formula; symmetry; system; functional; result
Pb6SSnTe6; No. 160; -; PET-OMAD-S (machine-learned potential); "polycrystalline shear modulus in the Voigt-Reuss-Hill approximation 20.85 GPa; VRH Young's modulus 53.64 GPa; elastic constant C11 69.51 GPa; elastic constant C12 21.58 GPa; elastic constant C13 35.25 GPa; elastic constant C33 53.09 GPa"
Au2Mo2O7; No. 2; -; SevenNet-0 (machine-learned potential); "polycrystalline shear modulus in the Voigt-Reuss-Hill approximation 10.59 GPa; VRH Young's modulus 28.26 GPa; Poisson's ratio (Hill) 0.335; longitudinal acoustic velocity (polycrystalline average) 2.553 km s⁻¹; transverse wave speed cT in a polycrystalline solid 1.272 km s⁻¹; Debye temperature from elastic constants 168.3 K"
Co3Sb; Pm-3m; -; PET-OMat-S (machine-learned potential); "polycrystalline shear modulus in the Voigt-Reuss-Hill approximation 81.11 GPa; VRH Young's modulus 208.6 GPa; elastic constant C11 235.7 GPa; elastic constant C12 125.9 GPa; elastic constant C44 105.3 GPa; Poisson's ratio (Hill) 0.286"
Ni3Pb4Pt2; No. 156; -; MACE-MPA-0 (machine-learned potential); "polycrystalline shear modulus in the Voigt-Reuss-Hill approximation 32.96 GPa; VRH Young's modulus 88.57 GPa; elastic constant C11 133.7 GPa; elastic constant C12 81.53 GPa; elastic constant C13 64.06 GPa; elastic constant C33 162.3 GPa"
AuGa4Pd3Sr2; No. 115; -; PET-OMat-S (machine-learned potential); "polycrystalline shear modulus in the Voigt-Reuss-Hill approximation 15.29 GPa; VRH Young's modulus 42.86 GPa; elastic constant C11 106.7 GPa; elastic constant C12 37.52 GPa; elastic constant C13 69.57 GPa; elastic constant C33 93.53 GPa"
Ca2F2S; No. 164; -; DFT (LDA); "polycrystalline shear modulus in the Voigt-Reuss-Hill approximation 45.51 GPa; VRH Young's modulus 115.2 GPa; elastic constant C11 129.2 GPa; elastic constant C12 49.19 GPa; elastic constant C13 58.50 GPa"
BeSiSb2; Amm2; -; PET-OMat-S (machine-learned potential); "polycrystalline shear modulus in the Voigt-Reuss-Hill approximation 33.14 GPa; VRH Young's modulus 83.08 GPa; Poisson's ratio (Hill) 0.253; longitudinal acoustic velocity (polycrystalline average) 4.649 km s⁻¹; transverse wave speed cT in a polycrystalline solid 2.672 km s⁻¹; Debye temperature from elastic constants 301.8 K"
CHfNbSn; No. 164; -; PET-OMAD-S (machine-learned potential); "polycrystalline shear modulus in the Voigt-Reuss-Hill approximation 79.11 GPa; VRH Young's modulus 200.4 GPa; elastic constant C11 234.6 GPa; elastic constant C12 82.57 GPa; elastic constant C13 105.5 GPa; elastic constant C33 230.8 GPa"
Au7Pb; No. 225; -; PET-OMat-S (machine-learned potential); "polycrystalline shear modulus in the Voigt-Reuss-Hill approximation 1.81 GPa; VRH Young's modulus 5.39 GPa; elastic constant C11 105.6 GPa; elastic constant C12 104.4 GPa; elastic constant C44 3.63 GPa; Poisson's ratio (Hill) 0.491"
Ag2Rb2Se4Zr; No. 21; -; PET-MAD-S 1.6 (machine-learned potential); "polycrystalline shear modulus in the Voigt-Reuss-Hill approximation 10.95 GPa; VRH Young's modulus 28.23 GPa; Poisson's ratio (Hill) 0.288; longitudinal acoustic velocity (polycrystalline average) 2.762 km s⁻¹; transverse wave speed cT in a polycrystalline solid 1.506 km s⁻¹; Debye temperature from elastic constants 160.4 K"
Ni3PdPtZr; No. 8; Cm order with 42% unlike pairs; EAM (force field); "polycrystalline shear modulus in the Voigt-Reuss-Hill approximation 33.02 GPa; VRH Young's modulus 93.43 GPa; Γ-point frequency of the computational cell's topmost phonon branch 372.2 1/cm; energy relative to the ordered R3m structure -11.78 meV per atom; Poisson's ratio (Hill) 0.415; longitudinal acoustic velocity (polycrystalline average) 4.470 km s⁻¹"
ClF3PdRb2; No. 38; on the lattice of K2PdF3Cl; SevenNet-0 (machine-learned potential); "polycrystalline shear modulus in the Voigt-Reuss-Hill approximation 12.21 GPa; VRH Young's modulus 32.27 GPa; Poisson's ratio (Hill) 0.322; longitudinal acoustic velocity (polycrystalline average) 3.335 km s⁻¹; transverse wave speed cT in a polycrystalline solid 1.710 km s⁻¹; Debye temperature from elastic constants 206.7 K"
Y3AlTe6; R-3; -; MACE-MPA-0 (machine-learned potential); "polycrystalline shear modulus in the Voigt-Reuss-Hill approximation 17.94 GPa; VRH Young's modulus 45.67 GPa; elastic constant C11 57.63 GPa; elastic constant C12 18.21 GPa; elastic constant C13 21.45 GPa; elastic constant C33 65.08 GPa"
EuPRu2Si; No. 107; -; PET-OMat-S (machine-learned potential); "polycrystalline shear modulus in the Voigt-Reuss-Hill approximation 78.67 GPa; VRH Young's modulus 189.0 GPa; elastic constant C11 251.4 GPa; elastic constant C12 84.33 GPa; elastic constant C13 53.90 GPa; elastic constant C33 126.5 GPa"
O3PbV; No. 62; on the lattice of CaVO3; PET-OMAD-S (machine-learned potential); "polycrystalline shear modulus in the Voigt-Reuss-Hill approximation 115.2 GPa; VRH Young's modulus 304.1 GPa; Poisson's ratio (Hill) 0.320; longitudinal acoustic velocity (polycrystalline average) 6.684 km s⁻¹; transverse wave speed cT in a polycrystalline solid 3.438 km s⁻¹; Debye temperature from elastic constants 524.5 K"
ordered Hg0.2Zn0.8S; No. 82; -; Stillinger-Weber (force field); "polycrystalline shear modulus in the Voigt-Reuss-Hill approximation 24.54 GPa; VRH Young's modulus 66.97 GPa; elastic constant C11 111.9 GPa; elastic constant C12 65.56 GPa; elastic constant C13 69.22 GPa; elastic constant C33 110.5 GPa"